Calculated properties

Within r2SCAN+rVV10, trigonal Na2Sn2Se3 (P-3m1, no. 164) is found to have a calculated density of 4.66 g/cm^3, an energy relative to competing phases of 176 meV atom⁻¹ and an E_coh of 3.13 eV atom⁻¹.
Within r2SCAN, Ba2PdO3 (Immm) is found to have a calculated density of 6.78 g/cm^3, an energy relative to competing phases of -72 meV atom⁻¹ and an E_coh of 4.98 eV atom⁻¹.
chalcopyrite BeCN2 was studied in r2SCAN, where its calculated density equals 3.34 g/cm^3.
Within r2SCAN, rock salt CaO (Fm-3m, no. 225) is found to have a calculated density of 3.38 g/cm^3, an energy relative to competing phases of -965 meV atom⁻¹ and an E_coh of 5.68 eV atom⁻¹. In experiments on CaO (Fm-3m), the density is 3.4 g/cm³ (lime, cubic) and the cohesive energy is 1062.1 kJ/mol (atomization enthalpy from thermochemical formation enthalpies).
monoclinic BaBeS2 (P21/c, no. 14) was studied in r2SCAN+rVV10, where its calculated density equals 3.87 g/cm^3, its energy relative to competing phases equals 46 meV atom⁻¹ and its E_coh equals 4.86 eV atom⁻¹.
cubic SrNi2 (Fd-3m, no. 227) was studied in PBE, where its calculated density equals 6.62 g/cm^3, its energy relative to competing phases equals 38 meV atom⁻¹, its E_coh equals 3.70 eV atom⁻¹ and its N(E_F) equals 1.01 per eV per atom.
A-type Tm2SiO5 was studied in B3LYP, where its calculated density equals 7.33 g/cm^3.
Within r2SCAN+rVV10, monoclinic Tl2AlTeI3 (P21, no. 4) is found to have a calculated density of 5.73 g/cm^3 and an E_coh of 2.83 eV atom⁻¹.
Within r2SCAN+rVV10, orthorhombic Li2Cu2SiS4 (Pnma, no. 62) is found to have a calculated density of 3.28 g/cm^3, an energy relative to competing phases of 30 meV atom⁻¹ and an E_coh of 4.06 eV atom⁻¹.
orthorhombic Zn4SiTe6 (C222, no. 21) was studied in r2SCAN+rVV10, where its calculated density equals 5.48 g/cm^3, its energy relative to competing phases equals 15 meV atom⁻¹ and its E_coh equals 2.81 eV atom⁻¹.
NaBa2VO5 (Cc) was studied in r2SCAN, where its calculated density equals 4.73 g/cm^3, its energy relative to competing phases equals 32 meV atom⁻¹ and its E_coh equals 5.46 eV atom⁻¹.
Within r2SCAN, tetragonal La2Pt2Pb (P4/mbm, no. 127) is found to have a calculated density of 11.50 g/cm^3, an energy relative to competing phases of -36 meV atom⁻¹, an E_coh of 5.55 eV atom⁻¹ and a N(E_F) of 0.46 per eV per atom.
tetragonal NpSe2 (P4/nmm, no. 129) was studied in r2SCAN, where its calculated density equals 9.03 g/cm^3, its energy relative to competing phases equals 23 meV atom⁻¹, its E_coh equals 4.80 eV atom⁻¹ and its N(E_F) equals 0.23 per eV per atom.
Within r2SCAN, monoclinic Ta3S2 (P2/c, no. 13) is found to have a calculated density of 10.90 g/cm^3, an energy relative to competing phases of 35 meV atom⁻¹, an E_coh of 6.80 eV atom⁻¹ and a N(E_F) of 0.10 per eV per atom.
BaPtZn (P4/nmm) was studied in r2SCAN, where its calculated density equals 8.74 g/cm^3, its E_coh equals 3.76 eV atom⁻¹ and its N(E_F) equals 0.282 per eV per atom.
orthorhombic MoNiSi (Pnma, no. 62) was studied in r2SCAN, where its calculated density equals 8.06 g/cm^3, its energy relative to competing phases equals 29 meV atom⁻¹, its E_coh equals 5.47 eV atom⁻¹ and its N(E_F) equals 0.55 per eV per atom.
TbZrSb (I4/mmm) was studied in r2SCAN+rVV10, where its calculated density equals 8.17 g/cm^3, its energy relative to competing phases equals -18 meV atom⁻¹ and its N(E_F) equals 0.93 per eV per atom.
Within r2SCAN+rVV10, Zr3Al (Pm-3m) is found to have a calculated density of 6.01 g/cm^3, an energy relative to competing phases of -12 meV atom⁻¹, an E_coh of 5.73 eV atom⁻¹ and a N(E_F) of 0.67 per eV per atom. In experiments on it, the density is 5.971 g/cm³ (X-ray density).
hexagonal Ba2Be4Al2O9 (P-62c, no. 190) was studied in r2SCAN, where its calculated density equals 4.54 g/cm^3, its energy relative to competing phases equals 59 meV atom⁻¹ and its E_coh equals 6.11 eV atom⁻¹.
PbHfS3 (Pnma) was studied in r2SCAN, where its calculated density equals 6.59 g/cm^3, its energy relative to competing phases equals -14 meV atom⁻¹ and its E_coh equals 4.97 eV atom⁻¹. Measurements on it find a density of 6.84 g/cm³ (orthorhombic, X-ray density).
TiNb6S8 (P2/m) was studied in r2SCAN, where its calculated density equals 5.77 g/cm^3, its energy relative to competing phases equals 44 meV atom⁻¹, its E_coh equals 5.68 eV atom⁻¹ and its N(E_F) equals 0.38 per eV per atom.
Within r2SCAN, AgAuBe68 (P3) is found to have a calculated density of 2.63 g/cm^3, an energy relative to competing phases of 26 meV atom⁻¹, an E_coh of 3.76 eV atom⁻¹ and a N(E_F) of 0.08 per eV per atom.
Within PBE, orthorhombic BaSrIrAg (Pmmn, no. 59) is found to have a calculated density of 7.02 g/cm^3, an E_coh of 3.48 eV atom⁻¹ and a N(E_F) of 0.45 per eV per atom.
tetragonal Lu2Os (I4/mcm, no. 140) was studied in PBE, where its calculated density equals 13.07 g/cm^3, its energy relative to competing phases equals 14 meV atom⁻¹, its E_coh equals 5.87 eV atom⁻¹ and its N(E_F) equals 0.59 per eV per atom.